Computed values

- LaY5Sb6 (C2/m), (010) surface, 13.1 Å film: LDA workfunction 4.21 eV
- CaPtZn3 (Cmcm), (110) surface, 10.3 Å film: SOGGA workfunction 4.00 eV
- Pd₂AgCu₃ intermetallic (No. 123), (101)-oriented surface, 8.5-Å-thick slab: r2SCAN+rVV10+SOC workfunction 4.54 eV
- palladium zinc boride (Pd₆Zn₂B) (No. 225), (111)-oriented surface, 18.3-Å-thick slab: WC workfunction 4.71 eV
- CoPt₂Pd intermetallic (No. 166), (11-20)-oriented surface, 5.4-Å-thick slab: HSE12 workfunction 5.02 eV
- molybdenum nickel phosphide (MoNiP) (No. 62), (001)-oriented surface, 10.4-Å-thick slab: HSE06 workfunction 4.02 eV
- MgZr₃ intermetallic (No. 166), (11-20)-oriented surface, 12.7-Å-thick slab: optPBE-vdW workfunction 3.51 eV
- MgAgBi intermetallic (No. 216), (110)-oriented surface, 21.1-Å-thick slab: r2SCAN workfunction 4.09 eV
- ScRu₂Bi intermetallic, film, in (110) orientation,, around 9 Å in thickness: WC (remark: doubtful) workfunction 3.80 eV
- barium indium germanide (BaIn₄Ge₂) (No. 136), (001)-oriented surface, 11.2-Å-thick slab: HSE06 workfunction 3.77 eV
- strontium platinum tin arsenide (SrPt₂SnAs) (No. 11), (010)-oriented surface, 8.9-Å-thick slab: HSE06 workfunction 4.08 eV
- Ti4GaGeN2 (P-6m2), (11-20) surface, 6.0 Å film: LDA workfunction 3.61 eV